Computed values

BeLi2Cl4 (beryllium lithium chloride) [I-42m, tetragonal] was studied in DFT (r2SCAN) (remark: doubtful), where its harmonic average of the effective mass of holes over crystal directions equals 3.094 mₑ.
MgCd3S3Se [Cm, monoclinic] was studied in vdW-DF-C09, where its harmonic average of the effective mass of holes over crystal directions equals 0.350 mₑ.
Within EV93, BaSrGa4O8 (barium strontium gallium oxide) [P-31m, trigonal] (remark: doubtful) is found to have a harmonic average of the effective mass of holes over crystal directions of 3.348 mₑ.
Within DFT (PBEsol), Sc2ZnHfO6 (scandium zinc hafnium oxide) [R3, rhombohedral] is found to have a harmonic average of the effective mass of holes over crystal directions of 2.038 mₑ, a G_Hill of 65.24 GPa, an E_VRH of 174.1 GPa, an elastic stiffness constant C11 of 300.6 GPa and an elastic stiffness constant C12 of 160.3 GPa.
Pb3Hg2ZnS6 (lead mercury zinc sulfide) [P3m1, trigonal] was studied in DFT (PBEsol), where its harmonic average of the effective mass of holes over crystal directions equals 0.284 mₑ.
Within DFT (PBEsol), ordered Zn0.4Cd0.6Te [I-4m2, tetragonal] is found to have a harmonic average of the effective mass of holes over crystal directions of 0.155 mₑ, a G_Hill of 17.14 GPa, an E_VRH of 45.57 GPa, an elastic stiffness constant C11 of 71.53 GPa and an elastic stiffness constant C12 of 24.17 GPa.
BaAgBiSe3 (barium silver bismuth selenide) [P21/m, monoclinic] was studied in SCAN+rVV10, where its harmonic average of the effective mass of holes over crystal directions equals 1.314 mₑ.
Within DFT (r2SCAN), Cd3Zn2SSe4 [R3m, rhombohedral] is found to have a harmonic average of the effective mass of holes over crystal directions of 0.341 mₑ.
Within DFT (PBEsol), chalcopyrite ZnSiSb2 is found to have a harmonic average of the effective mass of holes over crystal directions of 0.088 mₑ, a G_Hill of 32.10 GPa, an E_VRH of 80.99 GPa, an elastic stiffness constant C11 of 86.47 GPa and an elastic stiffness constant C12 of 41.26 GPa.
Mg3CdTe2S2 [Cmm2] was studied in vdW-DF3-opt2, where its harmonic average of the effective mass of holes over crystal directions equals 0.474 mₑ, its highest zone-center phonon frequency of the computed cell equals 309.8 cm^-1 and its mixing energy relative to Mg3CdTe4 and Mg3CdS4 in the P-43m structure equals 44.33 meV per atom.
Sc2MnNbO7 (scandium manganese niobium oxide) [Cm, monoclinic] was studied in DFT (r2SCAN) (remark: doubtful), where its harmonic average of the effective mass of holes over crystal directions equals 4.266 mₑ.
Within rev-vdW-DF2, K2TlTaSe4 [I-42m] is found to have a harmonic average of the effective mass of holes over crystal directions of 0.994 mₑ.
Within HISS, Sr2Ca2SiGeO8 [C2, monoclinic] (remark: doubtful) is found to have a harmonic average of the effective mass of holes over crystal directions of 1.936 mₑ.
ordered Sc0.5In0.5N [P4/nmm, tetragonal] was studied in DFT (LDA) (remark: doubtful: the gap is so narrow that the bands may be inverted), where its harmonic average of the effective mass of holes over crystal directions equals 0.477 mₑ.
Within GLLB-SC, BaGeS2 [Pm, monoclinic] is found to have a harmonic average of the effective mass of holes over crystal directions of 1.357 mₑ.
Within rVV10, Si2Te3S [Cm] is found to have a harmonic average of the effective mass of holes over crystal directions of 1.235 mₑ and a highest zone-center phonon frequency of the computed cell of 484.3 cm^-1.
Zn2InNO2 [Cmc21, orthorhombic] was studied in DFT (PBEsol) (remark: doubtful: the gap is so narrow that the bands may be inverted), where its harmonic average of the effective mass of holes over crystal directions equals 0.163 mₑ.
Within DFT (r2SCAN), Al2S2Te [I41md, tetragonal] is found to have a harmonic average of the effective mass of holes over crystal directions of 1.757 mₑ, a G_Hill of 23.19 GPa, an E_VRH of 55.90 GPa, an elastic stiffness constant C11 of 70.43 GPa and an elastic stiffness constant C12 of 10.20 GPa.
ZrGe4SiN8 [R3m, rhombohedral] was studied in DFT (PBEsol), where its harmonic average of the effective mass of holes over crystal directions equals 1.038 mₑ, its G_Hill equals 131.5 GPa, its E_VRH equals 328.1 GPa, its elastic stiffness constant C11 equals 422.8 GPa and its elastic stiffness constant C12 equals 130.7 GPa.
Within optPBE-vdW, K4Li4Te3Se [Pm, monoclinic] is found to have a harmonic average of the effective mass of holes over crystal directions of 0.676 mₑ and a mixing energy relative to KLiTe and KLiSe in the Pnma structure of 8.216 meV per atom.
Bi5SbWO12 [P1, triclinic] was studied in DFT (r2SCAN), where its harmonic average of the effective mass of holes over crystal directions equals 1.095 mₑ, its highest zone-center phonon frequency of the computed cell equals 829.2 cm^-1 and its mixing energy relative to Bi6WO12 and Sb6WO12 in the R-3 structure equals -2.711 meV per atom.
ordered InBr2.5Cl0.5 [P1, triclinic] was studied in rVV10, where its harmonic average of the effective mass of holes over crystal directions equals 1.535 mₑ, its G_Hill equals 8.20 GPa, its E_VRH equals 21.15 GPa, its highest zone-center phonon frequency of the computed cell equals 230.8 cm^-1, its mixing energy relative to InCl3 and InBr3 in the C2/m structure equals 1.426 meV per atom and its ν_H equals 0.289.
gallium tantalate (GaTaO4) [Cmmm, orthorhombic] was studied in rMGGAC, where its harmonic average of the effective mass of holes over crystal directions equals 1.736 mₑ.
Within AK13, Sr2As2O2Se3 [C2/m, monoclinic] (remark: doubtful) is found to have a harmonic average of the effective mass of holes over crystal directions of 0.356 mₑ.
Mg3CdZn2O6 (magnesium cadmium zinc oxide) [P3m1, trigonal] was studied in DFT (r2SCAN), where its harmonic average of the effective mass of holes over crystal directions equals 0.952 mₑ.
Within DFT (PBEsol), Ba3TiZr2O9 [P-3m1] (remark: doubtful) is found to have a harmonic average of the effective mass of holes over crystal directions of 1.206 mₑ.
Within hybrid DFT (HSE06), Cd2SnSiP4 [I-42m, tetragonal] (remark: doubtful) is found to have a harmonic average of the effective mass of holes over crystal directions of 0.234 mₑ.
Within optB88-vdW, LuSbI6 [C2, monoclinic] is found to have a harmonic average of the effective mass of holes over crystal directions of 0.953 mₑ, a G_Hill of 6.44 GPa, an E_VRH of 16.37 GPa and a ν_H of 0.271.
Na3TaSe4 (sodium tantalum selenide) [I-42m, tetragonal] was studied in DFT (r2SCAN) (remark: doubtful), where its harmonic average of the effective mass of holes over crystal directions equals 3.622 mₑ.
BeAl2TeSe3 [P1, triclinic] was studied in DFT (r2SCAN) (remark: doubtful), where its harmonic average of the effective mass of holes over crystal directions equals 0.802 mₑ.
Ag6TeO6 [R-3] was studied in DFT (r2SCAN), where its harmonic average of the effective mass of holes over crystal directions equals 1.430 mₑ.
LaSb2O4I [P4/mmm, tetragonal] was studied in DFT (PBEsol), where its harmonic average of the effective mass of holes over crystal directions equals 0.777 mₑ, its G_Hill equals 39.01 GPa, its E_VRH equals 99.03 GPa, its elastic stiffness constant C11 equals 163.0 GPa and its elastic stiffness constant C12 equals 74.04 GPa.